Computed values

With HSE06, we obtain for the point defect Sc(Pd)^{×} (13-fold site) in hexagonal Pd6 Sc1 Sn2 (space group P-62m) (27-atom supercell) a DOS within ~0.4 eV of E_F of 0.243 states/eV per atom.